{"compound": "GaBi (gallium bismuthide)", "system": "slab cut parallel to the (110) plane, thickness of about 11 Å, with substitution of the outermost Bi by P", "method": "PBEsol", "⟨dNN⟩ [Å]": 2.539, "thickness between the outermost atoms [Å]": 8.463, "distance from a substituent to the closest unsubstituted atom of the slab [Å]": 2.340}
{"compound": "orthorhombic W5Mo(010)", "space_group": "Cmmm", "system": "slab thickness = 8.9 Å", "method": "r2SCAN", "⟨dNN⟩ [Å]": 2.680, "z_max − z_min of the slab's atomic positions [Å]": 6.596, "minimum interatomic distance [Å]": 2.671}
{"compound": "layered LiMoO2(11-20)", "space_group": "R-3m", "system": "slab thickness = 8.3 Å", "method": "PBEsol", "⟨dNN⟩ [Å]": 2.001, "z_max − z_min of the slab's atomic positions [Å]": 7.097, "minimum interatomic distance [Å]": 1.938}
{"compound": "orthorhombic TiNbSi4(010)", "space_group": "Amm2", "system": "slab thickness = 7.0 Å", "method": "PBEsol", "⟨dNN⟩ [Å]": 2.465, "z_max − z_min of the slab's atomic positions [Å]": 5.738, "minimum interatomic distance [Å]": 2.368}
{"compound": "purple gold (AuAl2)", "system": "(110)-oriented surface, slab thickness = 4.3 Å", "method": "PBE", "⟨dNN⟩ [Å]": 2.603, "z_max − z_min of the slab's atomic positions [Å]": 2.146, "minimum interatomic distance [Å]": 2.603}
{"compound": "tetragonal Nb2CrFe(110)", "space_group": "P4/mmm", "system": "slab thickness = 4.3 Å", "method": "PBEsol", "⟨dNN⟩ [Å]": 2.436, "z_max − z_min of the slab's atomic positions [Å]": 2.231, "minimum interatomic distance [Å]": 2.421}
{"compound": "orthorhombic LiSi2N3(110)", "space_group": "Cmc21", "system": "slab thickness = 4.6 Å", "method": "r2SCAN", "⟨dNN⟩ [Å]": 1.721, "z_max − z_min of the slab's atomic positions [Å]": 3.579, "minimum interatomic distance [Å]": 1.639}
{"compound": "orthorhombic PtNiSi2(100)", "space_group": "Pmn21", "system": "slab thickness = 7.0 Å", "method": "PBE", "⟨dNN⟩ [Å]": 2.322, "z_max − z_min of the slab's atomic positions [Å]": 5.288, "minimum interatomic distance [Å]": 2.247}
{"compound": "rhombohedral TiTaRu4Al2(11-20)", "space_group": "R-3m", "system": "slab thickness = 6.4 Å", "method": "PBEsol", "⟨dNN⟩ [Å]": 2.557, "z_max − z_min of the slab's atomic positions [Å]": 4.526, "minimum interatomic distance [Å]": 2.519}
{"compound": "orthorhombic PbSnS2(010)", "space_group": "Amm2", "system": "slab thickness = 10.2 Å", "method": "r2SCAN", "⟨dNN⟩ [Å]": 2.585, "z_max − z_min of the slab's atomic positions [Å]": 8.204, "minimum interatomic distance [Å]": 2.417}
{"compound": "IrPd2NiGe2", "space_group": "P21/m", "system": "(010) surface, 5.7 Å film", "method": "PBE", "⟨dNN⟩ [Å]": 2.437, "z_max − z_min of the slab's atomic positions [Å]": 4.016, "minimum interatomic distance [Å]": 2.349}
{"compound": "hexagonal TiSiC2(10-10)", "space_group": "P63mc", "system": "slab thickness = 11.2 Å", "method": "PBEsol", "⟨dNN⟩ [Å]": 1.898, "z_max − z_min of the slab's atomic positions [Å]": 10.44, "minimum interatomic distance [Å]": 1.785}
{"compound": "rhombohedral ordered In0.4Al0.6P0.4As0.6(11-20)", "space_group": "R3m", "system": "slab thickness = 8.1 Å", "method": "PBEsol", "⟨dNN⟩ [Å]": 2.418, "z_max − z_min of the slab's atomic positions [Å]": 7.110, "minimum interatomic distance [Å]": 2.319}
{"compound": "orthorhombic Ta2O5 (tantalum pentoxide)", "space_group": "Cmmm", "system": "(110)-oriented surface, slab thickness = 3.7 Å", "method": "PBEsol", "⟨dNN⟩ [Å]": 1.887, "z_max − z_min of the slab's atomic positions [Å]": 2.333, "minimum interatomic distance [Å]": 1.819}
{"compound": "orthorhombic BaAg2SnSe4(001)", "space_group": "I222", "system": "slab thickness = 4.3 Å", "method": "PBE", "⟨dNN⟩ [Å]": 2.648, "z_max − z_min of the slab's atomic positions [Å]": 2.902, "minimum interatomic distance [Å]": 2.528}
{"compound": "tetragonal TiWTe8(100)", "space_group": "P422", "system": "slab thickness = 19.3 Å", "method": "PBEsol", "⟨dNN⟩ [Å]": 2.825, "z_max − z_min of the slab's atomic positions [Å]": 17.07, "minimum interatomic distance [Å]": 2.805}
{"compound": "tetragonal RbTlO(100)", "space_group": "P4/nmm", "system": "slab thickness = 7.6 Å", "method": "PBEsol", "⟨dNN⟩ [Å]": 2.285, "z_max − z_min of the slab's atomic positions [Å]": 5.154, "minimum interatomic distance [Å]": 2.054}
{"compound": "monoclinic TlBiSSe(100)", "space_group": "C2/m", "system": "slab thickness = 7.5 Å", "method": "PBE", "⟨dNN⟩ [Å]": 2.932, "z_max − z_min of the slab's atomic positions [Å]": 6.697, "minimum interatomic distance [Å]": 2.877}
{"compound": "Fe2PtCo", "space_group": "Pmmm", "system": "(110) surface, 6.3 Å film", "method": "PBEsol", "⟨dNN⟩ [Å]": 2.443, "z_max − z_min of the slab's atomic positions [Å]": 4.326, "minimum interatomic distance [Å]": 2.344}
{"compound": "CoO (cobalt(II) oxide)", "system": "slab cut parallel to the (001) plane, thickness of about 12 Å, with substitution of the outermost Co by Mn", "method": "PBEsol", "⟨dNN⟩ [Å]": 2.082, "thickness between the outermost atoms [Å]": 10.81, "distance from a substituent to the closest unsubstituted atom of the slab [Å]": 2.097}
{"compound": "monoclinic ordered Sn0.5Ge0.5Te(11-20)", "space_group": "C2/m", "system": "slab thickness = 4.3 Å", "method": "PBEsol", "⟨dNN⟩ [Å]": 2.803, "z_max − z_min of the slab's atomic positions [Å]": 2.275, "minimum interatomic distance [Å]": 2.755}
{"compound": "tetragonal YNbPd(110)", "space_group": "I4mm", "system": "slab thickness = 6.8 Å", "method": "PBEsol", "⟨dNN⟩ [Å]": 2.702, "z_max − z_min of the slab's atomic positions [Å]": 5.122, "minimum interatomic distance [Å]": 2.569}
{"compound": "cubic MgLuLi2(110)", "space_group": "Fm-3m", "system": "slab thickness = 7.5 Å", "method": "PBE", "⟨dNN⟩ [Å]": 2.947, "z_max − z_min of the slab's atomic positions [Å]": 5.391, "minimum interatomic distance [Å]": 2.862}
{"compound": "rock-salt NaF", "space_group": "Fm-3m", "system": "(001) surface, 9.4 Å film", "method": "PBE", "⟨dNN⟩ [Å]": 2.341, "z_max − z_min of the slab's atomic positions [Å]": 7.067, "minimum interatomic distance [Å]": 2.334}
{"compound": "tetragonal In3AsSb2(100)", "space_group": "I-4m2", "system": "slab thickness = 9.2 Å", "method": "PBE", "⟨dNN⟩ [Å]": 2.767, "z_max − z_min of the slab's atomic positions [Å]": 7.592, "minimum interatomic distance [Å]": 2.650}
{"compound": "HfO2 (hafnium oxide)", "system": "slab cut parallel to the (100) plane, thickness of about 9 Å, with substitution of the outermost Hf by Ti", "method": "PBEsol", "⟨dNN⟩ [Å]": 1.972, "thickness between the outermost atoms [Å]": 7.069, "distance from a substituent to the closest unsubstituted atom of the slab [Å]": 1.863}
{"compound": "orthorhombic TaW3Si8(010)", "space_group": "Cmmm", "system": "slab thickness = 3.9 Å", "method": "PBEsol", "⟨dNN⟩ [Å]": 2.500, "z_max − z_min of the slab's atomic positions [Å]": 2.481, "minimum interatomic distance [Å]": 2.467}
{"compound": "MnP-type PtGe", "space_group": "Pnma", "system": "(100) surface, 8.7 Å film", "method": "PBE", "⟨dNN⟩ [Å]": 2.500, "z_max − z_min of the slab's atomic positions [Å]": 7.875, "minimum interatomic distance [Å]": 2.466}
{"compound": "monoclinic ordered GeS0.5Se0.5", "space_group": "P21/m", "system": "2D slab, 3L", "method": "rev-vdW-DF2", "⟨dNN⟩ [Å]": 2.485, "thickness between the outermost atoms [Å]": 13.38, "average interlayer spacing [Å]": 5.375}
{"compound": "anti-rutile dititanium nitride(100)", "system": "slab thickness = 12.4 Å", "method": "PBE", "⟨dNN⟩ [Å]": 2.058, "z_max − z_min of the slab's atomic positions [Å]": 11.38, "minimum interatomic distance [Å]": 1.978}
{"compound": "orthorhombic GaCl2 (gallium dichloride)", "space_group": "Pnna", "system": "(001)-oriented surface, slab thickness = 4.7 Å", "method": "PBEsol", "⟨dNN⟩ [Å]": 2.292, "z_max − z_min of the slab's atomic positions [Å]": 3.508, "minimum interatomic distance [Å]": 2.187}
{"compound": "TiCo", "space_group": "Pm-3m", "system": "(110) surface, 4.1 Å film", "method": "PBEsol", "⟨dNN⟩ [Å]": 2.358, "z_max − z_min of the slab's atomic positions [Å]": 2.135, "minimum interatomic distance [Å]": 2.358}